Crystal  Space group  Case  Functional  Calculated minimum vertical gap of the isolated monolayer minus its band gap [eV]  Monolayer ionization potential [eV]  Work function difference ΔΦ between the two faces of a free-standing layer [eV]  Calculated ΔEg (free-standing 1L − bulk) [eV]  Total magnetic moment per area of an isolated single layer [μB per nm²]
LiNH2  P-421m  -  vdW-DF3-opt2  0.00  4.87  0.00  -0.52  0
2H-VSe2  P63/mmc, No. 194  -  r2SCAN+rVV10  0.00  5.93  0.00  0.28  10.4
BiInSe2  P21/m, No. 11  orbitals: Bi In Se  r2SCAN+rVV10  0.00  4.35  0.00  0.65  0
BiSbSe2S  P-6m2, No. 187  orbitals: Bi S Sb Se  r2SCAN+D4  0.27  5.88  0.12  0.28  0
AlSi6C6NH  P-3m1, No. 164  orbitals: Al C H N Si  r2SCAN+rVV10  0.00  1.25  0.00  -0.13  0